Calculated properties

With r2SCAN+D4+SOC, we obtain for a neutral Se vacancy (site 3 of 3) in a sheet of In2Ga2Se3Te (32-atom cell, from the pure elements) (remark: doubtful: it includes the strain energy of another functional's geometry) an E_form of 2.41 eV.
With N12, we obtain for the Rh-Cu-Ni-Al compound Rh2CuNiAl2 (space group Fmm2) (remark: doubtful: it relaxed to a cell whose proportions differ from the given one's by over 8%) an atomic volume of 14.4 Å^3/atom.
Calculations on the (100) surface of magnesium nickel phosphide (MgNi2P2) (space group I4/mmm) (slab thickness = 11.5 Å) with OFR2 yield a DOS near E_F (about ±0.2 eV) of 0.428 states/eV per atom.
Calculations on the Ru3Sc3BP2 (10-10) surface (space group P-62m) (slab thickness = 11.3 Å) with r2SCAN+SOC (remark: doubtful: it includes the strain energy of another functional's geometry) yield a surface energy σ of 2.18 J/m2.
Calculations on the (100) surface of MoCoNi2Si5 (space group Imm2) (7.6 Å film) with LDA (remark: doubtful) yield an E_vac − E_F of 4.75 eV.
Calculations on tetragonal BaO2 (space group I4/mmm) with LDA yield a calculated maximum bandgap in the neighbourhood of the Fermi energy of 2.043 eV and a calculated HOMO-LUMO gap of 2.043 eV.
Calculations on ordered Cd0.2Zn0.8S0.4Se0.6 (space group R3m) with optB86b-vdW yield a calculated minimum direct energy gap of 1.130 eV.
Calculations on the (11-20) surface of Cs4HgP2 (space group R-3m) (15.3 Å film) with vdW-DF3-opt2 (remark: doubtful: it includes the strain energy of another functional's geometry) yield a surface energy σ of 0.29 J/m2.
Calculations on O substituting for N in Sc3SnN2 (space group P63/mmc) (1 in 12) with r2SCAN yield a ΔE_sub of -2.00 eV.
With HSE03, we obtain for a sulfur-for-nitrogen substitution (S_{N}) in Nb2CN (space group Cmc21) (1/8 substitution) a DOS near E_F (about ±0.4 eV) of 0.424 states/eV per atom.
Calculations on an indium-for-antimony substitution (In_{Sb}) (site 2 of 3) in GeSb3Se6 (space group P1) (1/9 substitution) with r2SCAN+D3(BJ) (remark: doubtful: the cells may differ in a second way, such as a distortion that only some of them made, so their differences needn't come from the stated change) yield a ΔE_sub of -0.73 eV.
With HSE12, we obtain for the (10-10) surface of Mg-Y-Au-Cu compound Mg3Y3AuCu2 (space group P-62m) (slab thickness = 12.8 Å) an E_vac − E_F of 3.06 eV.